Calculated properties

Within r²SCAN, Ru3Sr2O8 in C2/m, No. 12 is found to have a formation energy of -1.81 eV/atom.
Within r²SCAN, InAg2Gd in Fm-3m, No. 225 is found to have a formation energy of -0.38 eV/atom.
Mg2MnWO6 in R3 was studied in HSE06, where its formation energy equals -2.40 eV/atom.
ordered Mg0.5Hg0.5Te in R3m, No. 160 was studied in r²SCAN, where its formation energy equals -0.62 eV/atom.
Sc4Se3S in Cmmm was studied in r²SCAN, where its formation energy equals -1.89 eV/atom.
Within r²SCAN, In4Fe8Y in I4/mmm, No. 139 is found to have a formation energy of 0.02 eV/atom.
KBaBr3 in R-3 was studied in r²SCAN, where its formation energy equals -2.27 eV/atom.
Within r2SCAN+rVV10, YLi2KI6 in R3, No. 146 is found to have a formation energy of -1.50 eV/atom.
Within r²SCAN, AlRh2Ti3 in Fd-3m, No. 227 is found to have a formation energy of -0.73 eV/atom.
Within r²SCAN, Ga4Ti5 in P6_3/mcm, No. 193 is found to have a formation energy of -0.50 eV/atom.
CuY2CsS4 in Cmcm, No. 63 was studied in r²SCAN, where its formation energy equals -1.90 eV/atom.
SnK2O3 in Pnma, No. 62 was studied in r²SCAN, where its formation energy equals -1.78 eV/atom.
Within r²SCAN, YZr5N6 in P-3m1 is found to have a formation energy of -1.95 eV/atom.
CaB2C6 in P6/mmm was studied in HSE06, where its formation energy equals -0.17 eV/atom.
W4Bi2BaO16 in C2/c, No. 15 was studied in r2SCAN+rVV10, where its formation energy equals -2.29 eV/atom.
Sn3BaS4 in Pm, No. 6 was studied in r2SCAN+rVV10, where its formation energy equals -0.99 eV/atom.
Ru2NaK3O8 in P-3m1, No. 164 was studied in r²SCAN, where its formation energy equals -1.48 eV/atom.
Within r²SCAN, rock-salt GeSe in Fm-3m, No. 225 is found to have a formation energy of -0.14 eV/atom. As measured, GeSe (Pnma) has a formation enthalpy of -50.3 kJ/mol (298.15 K, fluorine combustion calorimetry).
Rh2CoO4 in Fd-3m, No. 227 was studied in r²SCAN, where its formation energy equals -1.02 eV/atom.
MnBa2Te3 in Pnma, No. 62 was studied in r²SCAN, where its formation energy equals -1.62 eV/atom.
Ca3AsN in Pnma, No. 62 was studied in r2SCAN+rVV10, where its formation energy equals -1.33 eV/atom.
Na2CuO2 in Cmc21 was studied in r²SCAN, where its formation energy equals -1.25 eV/atom.
chalcopyrite AlLiTe2 was studied in r2SCAN+rVV10, where its formation energy equals -0.83 eV/atom.
GaMnBaF7 in C2/c, No. 15 was studied in r2SCAN+U, where its formation energy equals -3.37 eV/atom.
Y12Ni6Pb in Im-3 was studied in PBEsol, where its formation energy equals -0.38 eV/atom.
Within r²SCAN, Al2SiS in I-42d is found to have a formation energy of -0.44 eV/atom.
GaSe2 in P-1, No. 2 was studied in r2SCAN+rVV10, where its formation energy equals -0.49 eV/atom.
LiC3O3N3H3Cl in R3m, No. 160 was studied in r²SCAN, where its formation energy equals -0.89 eV/atom.
Within r²SCAN, TaCuO3 in C2/m, No. 12 is found to have a formation energy of -2.28 eV/atom.
Sb8Se3 in R-3m, No. 166 was studied in r2SCAN+D4, where its formation energy equals -0.10 eV/atom.
MgGeAsP in I212121 was studied in r2SCAN+rVV10, where its formation energy equals -0.36 eV/atom.
CuCo3Dy3 in Cmcm, No. 63 was studied in r²SCAN, where its formation energy equals -0.16 eV/atom.